[DFT (PBEsol)] CoNi in Pmmn, (001) surface, 4.3 Å film: surface energy = 3.49 J/m2
[DFT (PBE)] alpha-diplatinum silicide, (100) surface, 9.9 Å film: surface energy = 1.51 J/m2
[DFT (PBEsol)] L12 Ni3Fe in Pm-3m, (111) surface, 6.1 Å film (remark: doubtful: it includes the strain energy of another functional's geometry): surface energy = 2.38 J/m2
[r2SCAN+D3(BJ)-ATM] ordered Mg0.6Zn0.4O in I4/mmm, (110) surface, 8.5 Å film: surface energy = 1.16 J/m2
[PET-OMat-S (machine-learned potential)] Cd2ZnSeTe2 in P3m1, (11-20) surface, 6.6 Å film: surface energy = 0.23 J/m2
[DFT (PBEsol)] Ca2CuO2Cl2 in I4/mmm, (100) surface, 5.7 Å film: surface energy = 0.94 J/m2
[DFT (PBEsol)] RuCoAl2 in P4/mmm, (110) surface, 6.2 Å film: surface energy = 2.49 J/m2
[DFT (PBE)] ordered In0.5Ga0.5P in Pmn21, (100) surface, 6.1 Å film: surface energy = 0.58 J/m2
[DFT (PBEsol)] ordered Sc0.75Al0.25N in R-3m, (11-20) surface, 6.2 Å film: surface energy = 2.64 J/m2
[DFT (PBEsol)] FeSi-type PdAl, (001) surface, 4.9 Å film (remark: doubtful: it includes the strain energy of another functional's geometry): surface energy = 1.64 J/m2
[MACE-MPA-0 (machine-learned potential)] ordered Mg0.25Zn0.75S0.5Se0.5 in P3m1, (11-20) surface, 10.0 Å film: surface energy = 0.31 J/m2
[DFT (PBEsol)] MgCdZnO3 in P3m1, (11-20) surface, 9.3 Å film: surface energy = 1.52 J/m2
[MACE-MPA-0 (machine-learned potential)] CaFe2P2 in I4/mmm, (100) surface, 7.6 Å film: surface energy = 1.73 J/m2
[PET-OMAD-S (machine-learned potential)] MgBe2As2 in P-3m1, (11-20) surface, 15.1 Å film: surface energy = 0.83 J/m2
[PET-OMAD-S (machine-learned potential)] LaNbO4 in I41/a, (001) surface, 8.6 Å film: surface energy = 0.37 J/m2
[vdW-DF-cx] baddeleyite-type NbNO in P21/c, (010) surface, 5.0 Å film (remark: doubtful: it includes the strain energy of another functional's geometry): surface energy = 3.12 J/m2
[Stillinger-Weber (force field)] 2H-zinc sulfide, (10-10) surface, 13.3 Å film: surface energy = 1.03 J/m2
[r2SCAN meta-GGA] TiNi2Al in Fm-3m, (110) surface, 4.2 Å film (remark: doubtful: it includes the strain energy of another functional's geometry): surface energy = 2.02 J/m2
[CHGNet 0.3.0 (machine-learned potential)] TiGeSi in Fdd2, (010) surface, 8.5 Å film: surface energy = 0.87 J/m2
[PET-OMat-S (machine-learned potential)] TaNbN2 in Imm2, (010) surface, 7.2 Å film: surface energy = 2.93 J/m2
[DFT (PBEsol)] geikielite (magnesium titanate) in R-3, (0001) surface, 18.5 Å film: surface energy = 1.10 J/m2
[WC] CoNiSi4 in P4/mmm, (101) surface, 9.2 Å film (remark: doubtful: it includes the strain energy of another functional's geometry): surface energy = 1.54 J/m2
[r2SCAN+rVV10] LuNbO4 (lutetium niobate) in P2/c, (001) surface, 10.4 Å film (remark: doubtful: it includes the strain energy of another functional's geometry): surface energy = 1.28 J/m2
[DFT (PBEsol)] chalcopyrite magnesium silicon nitride, (110) surface, 4.9 Å film: surface energy = 2.20 J/m2